DFT results

r²SCAN+rVV10 predicts that C14H20CoCuN4O12 (P-1) has an effective density of valence states at 300 K of 9.6e+20 per cm³, a distance to the next valence band of its spin of 0.00 eV and a distance to the valence top of the other spin of 0.47 eV.
r²SCAN shifted to the HSE06 gap predicts that Yb2O5C (Cmcm) has an onset of direct absorption at 1 per μm of 4.71 eV, a calculated onset above band gap of 0.09 eV, an onset of direct absorption at 10 per μm of 5.06 eV, a direct absorption at 589 nm of 0.00 per μm and an efficiency of an ideal solar cell 0.5 μm thick by direct absorption of 0.0 %.
r²SCAN + SOC predicts that Suzuki phase MgLi6Br8 has a valence spin splitting of 0.00 meV, a valence spin splitting coefficient α of 0.00 eV Å, a conduction spin splitting of 0.00 meV and a conduction spin splitting coefficient α of 0.00 eV Å.
r2SCAN gives Fe2Pt2Cu (C2/m) a net moment of 1.40 μB/atom.